Ba<sub>6</sub>RhSb<sub>2</sub> (P31m, trigonal), neutral Ba-site vacancy (V<sub>Ba</sub>) (12-fold site), 27 atoms/cell / HSE12s / density of states within about 0.4 eV of the Fermi level 0.654 states/eV per atom
LiO (P-6m2, hexagonal), neutral Li-site vacancy (V<sub>Li</sub>) (site 2 of 2), 48-atom simulation cell, O-rich chemical potentials / r2SCAN+D3(BJ) / formation energy 0.78 eV
Ta4Cr3 (P6/mmm), neutral Ta vacancy (14-fold site), 28-atom cell, Cr-rich / HSE06 (remark: doubtful: it includes the strain energy of another functional's geometry) / formation energy 4.36 eV
MnRuBi3P (Pm) / vdW-DF-cx (remark: not the ground state) / magnetic moment 0.51 μB per atom
CoPt (R3m, rhombohedral) / BEEF-vdW / calculated band gap 0.00 eV; vs lab value: CoPt (phase not stated): band gap 0 eV (metallic, no gap)
Sr<sub>2</sub>CuGe<sub>2</sub> (C2/m, monoclinic) / r2SCAN / density of states within about 0.2 eV of the Fermi level 0.464 states/eV per atom
WCr<sub>4</sub>Al (F-43m, cubic), neutral W on the Cr site (W<sub>Cr</sub>), 24-atom simulation cell, with respect to the elemental phases / MACE-MPA-0 (machine-learned potential) / formation energy 0.95 eV
ordered CdSiAs<sub>0.5</sub>P<sub>1.5</sub> (C2, monoclinic) / HISS (remark: doubtful: it includes the strain energy of another functional's geometry) / energy of mixing from CdSiP2 and CdSiAs2 in the I-42d structure 3.754 meV/atom